First-principles data

According to HSE, a neutral As vacancy (site 1 of 2) in La5YAs6 [C2/m] (36-atom cell) has an electronic density of states near the Fermi level (within about 0.4 eV) of 0.215 states/eV per atom.
According to HSE, neutral Ge on the Hf site (Ge_Hf) in monoclinic Ge2 Hf1 O8 Zr1 [Pm, #6] (calculated in a cell of 48 atoms) has an average outward displacement of the defect's nearest neighbors of -0.138 Å and a displacement d_max of the most displaced host atom of 0.168 Å.